Simulation summary

crystal	symmetry	system	theory	remark	result
bixbyite diindium trioxide	-	magnesium–magnesium complex (Mg$_{In}$–Mg$_{In}$), charge -1, spin 1/2, on the In site with 6 O at a mean 2.18 Å and the In site with 6 O at a mean 2.19 Å, about C1 symmetry, nucleus: Mg with 6 O at 2.12 to 2.26 Å, part of the defect, 2.26 Å from the atom with the most spin	r2SCAN on HSE06 geometries	this charge is never the stable one	quadrupole coupling eQVzz/h of ²⁵Mg 5.22 MHz; net spin on the atom (in its Voronoi cell) -0.004 electrons
clean (001) surface of Si$_{0.5}$Ge$_{0.5}$, 2×1-reconstructed	-	gain peak (mostly the antisymmetric deformation of CH3 bonded to Si) in the infrared difference spectrum (after less before, reacting groups only, field normal to the surface, 20 cm-1 line width) of the step SiH3CH3(g) → SiH2CH3* + H* (at the two atoms of one dimer (bare Si and bare Si)), lateral cell size 2.5 nm²	r2SCAN+rVV10	not checked against measurements; the product may have lower forms	infrared intensity gained (per cell, as that of one line of the same height) 3.2 km/mol
unsupported (101) nanosheet comprising 8 cationic layers of orthorhombic Pca21-HfO$_2$	-	polar axis along c, N substituted for O on the positive face and F for O on the negative face, 1 of each per 36 Å² cell	PBEsol on r2SCAN+rVV10 geometries	not checked against measurements; the bare film is only metastable	energy change from the bare film (per pair of charges put on the faces, taking up HF and NH3 and giving off H2O, negative if favorable) -0.537 eV
hydroxylated α-cristobalite SiO$_2$(101) (single silanols, 4.9 OH/nm²)	-	band of the C-C stretch of CH3 bonded to C (one mode per cell) at the reacting site after the step O-SiMe3* + ZnEt2 → O-ZnEt* + SiMe3Et (earlier: SiMe3(NMe2) binds at O-H and loses NMe2 as HNMe2), lateral cell size 1.6 nm²	rev-vdW-DF2	the product may have lower forms	mean length of the stretching bonds 1.537 Å
elemental silicon	Fd-3m, #227	W_i at the core of the undissociated screw dislocation, Burgers vector 1/2⟨110⟩, line along ⟨110⟩, core structure: glide set, reconstructed with a double period, one defect per 15.4 Å of line	DFT (r2SCAN)	not checked against measurements	transition level above the bulk valence band (+1/0, in the bulk) 0.12 eV
self-trapped holes (a peroxide at charge +2) in amorphous In-Ga-Zn oxide (In:Ga:Zn = 1:4:1)	-	-	hybrid DFT (HSE06)	a learned potential made the glass; not checked against measurements, and a related check on crystals missed	standard deviation over sites at the top of the valence band of the transition level (+2/0) 0.23 eV; standard deviation over sites at the top of the valence band of the transition level above valence band (+2/0) 0.25 eV
Ag diffusion along the coincidence-site-lattice interface between Cu(111) and N-terminated WC-structured TaN(0001)	-	4:3 surface unit cells, twist angle 30°, in-plane strain in TaN of -0.6% and -0.6%	DFT (r2SCAN)	this method missed its lab check; an idealized interface	segregation energy from its most stable site in bulk Cu (negative if bound) -0.04 eV
Ta	Im-3m	Rh migration by the interstitial mechanism	optB86b-vdW on r2SCAN geometries	the same calculation in r2SCAN missed its lab check	energy of the highest saddle above the substitutional guest 4.31 eV